First-principles data

[HSE06 hybrid DFT] a vacancy of Mo in free-standing monolayer MoS2 (2H) under 2% biaxial tension (remark: not checked against measurements): ΔHf(q = 0) vs bcc Mo = 7.52 eV, formation energy at q = 0 under molybdenum-rich conditions = 7.52 eV, formation energy at q = 0 under sulfur-rich conditions = 4.64 eV
[r²SCAN+rVV10] vanadium on W's site beside O on Se's site in free-standing monolayer 2H-WSe2 (remark: a lower bound, as the guest's own compounds aren't counted; not checked against measurements): formation energy in the neutral charge state (W-rich, bcc V and O2 gas as the V and O reservoirs) = -3.01 eV, formation energy in the neutral charge state (Se-rich, bcc V and O2 gas as the V and O reservoirs) = -3.82 eV
[HSE06 hybrid DFT] free-standing 2H-phase WS2 monolayer with one S atom replaced by N2 (remark: the same atoms are lower as another defect; a lower bound, as the guest's own compounds aren't counted; not checked against measurements): formation energy in charge state 0, W-rich conditions, with N in equilibrium with N2 gas = 2.50 eV, formation energy in charge state 0, S-rich conditions, with N in equilibrium with N2 gas = 3.87 eV
[r²SCAN+rVV10] Pd substituting for Mo in free-standing monolayer 2H-MoSe2 (remark: a lower bound, as the guest's own compounds aren't counted; not checked against measurements): formation energy at q = 0 under molybdenum-rich conditions with face-centered cubic palladium as the Pd source = 3.99 eV, formation energy at q = 0 under selenium-rich conditions with face-centered cubic palladium as the Pd source = 1.95 eV